First-principles data

| crystal | case | method | remark | result |
|---|---|---|---|---|
| gas-phase reaction SnCp2 + H2O → SnCp(OH) + CpH | - | ωB97M-V//PBE0-D3(BJ) | not checked against measurements | reaction enthalpy ΔHr at T = 298 K 20.7 kJ/mol; G(products) − G(reactants) at 298 K and 1 bar 10 kJ/mol; G(products) − G(reactants) at 500 K and 1 bar 2 kJ/mol; G(products) − G(reactants) at 700 K and 1 bar -7 kJ/mol |
| oxidative addition PtCl2(CO)(g) + CH3OH(g) → PtH(CH3O)Cl2(CO)(g) | - | PW6B95-D3(BJ)//ωB97X-D3(BJ) | the same calculation in ωB97M-V missed its lab check on transition metals' reaction enthalpies | enthalpy change of the reaction at 298 K 58.5 kJ/mol |
| gas-phase reaction SnCl3(NEt2) → SnCl3(NHEt) + C2H4 | - | ωB97M(2)//PBE0-D3(BJ) | not checked against measurements | reaction enthalpy ΔHr at T = 298 K 81.9 kJ/mol |
| the gas-phase reaction AlMe2(OiPr) + NH3 → AlMe(NH2)(OiPr) + CH4 | - | PBE0-D3(BJ) | not checked against measurements | reaction enthalpy ΔHr at T = 298 K -88.0 kJ/mol; entropy of reaction at 298 K and 1 bar -14 J/(mol K) |
| gas-phase reaction Cu(hfac)(vtms) + H2O → Cu(OH)(vtms) + Hhfac | hfac: hexafluoroacetylacetonato, vtms: vinyltrimethylsilane | ωB97M(2)//PBE0-D3(BJ) | not checked against measurements | reaction enthalpy ΔHr at T = 298 K 127.0 kJ/mol |
| gas-phase reaction Al(Me-amd)I2 → Al(CH3NC(CH3)NCH2)I2 + H | Me-amd: N,N'-dimethylacetamidinate | CCSD(T)//PBE0-D3(BJ) | not checked against measurements | reaction enthalpy ΔrH at T = 298 K 375.5 kJ/mol |
| gas-phase reaction Al(N(CH3)2)(C2H5)2 → Al(N(CH3)2)(C2H5)(CH2) + CH3 | - | r2SCAN+rVV10//PBE0-D3(BJ) | not checked against measurements | reaction enthalpy ΔrH at T = 298 K 308.3 kJ/mol |
| the gas-phase reaction WCl5 + SiH(OSiH3)3 → W(Si(OSiH3)3)Cl4 + HCl | second reactant: a molecular model of a hydride; surface modeled: silica | PBE0-D3(BJ)//ωB97X-D3(BJ) | not checked against measurements; the new group bends back onto the metal, which a surface may not allow; strong spin-orbit coupling is left out | enthalpy change of the reaction at 298 K 57.6 kJ/mol |
| gas-phase reaction ScEt3 + NH3 → ScEt2(NH2) + C2H6 | - | ωB97M(2)//PBE0-D3(BJ) | not checked against measurements | reaction enthalpy ΔHr at T = 298 K -126.0 kJ/mol |
| gas-phase reaction MoCl5 + SiH(OSiH3)3 → Mo(Si(OSiH3)3)Cl4 + HCl | second reactant: a molecular model of a hydride; surface modeled: silica | PBE0-D3(BJ)//ωB97X-D3(BJ) | not checked against measurements; the new group bends back onto the metal, which a surface may not allow | enthalpy change of the reaction at 298 K 19.0 kJ/mol |
| gas-phase ligand-exchange reaction GaF3 + Si2H6 → GaHF2 + SiH3SiH2F | - | PBE0-D3(BJ)//ωB97X-D3(BJ) | not checked against measurements | enthalpy change of the reaction at 298 K -61.0 kJ/mol |
| gas-phase reaction ZnCl2 + H2S → ZnCl(SH) + HCl | - | r2SCAN-D4//PBE0-D3(BJ) | not checked against measurements | reaction enthalpy ΔHr at T = 298 K 28.8 kJ/mol |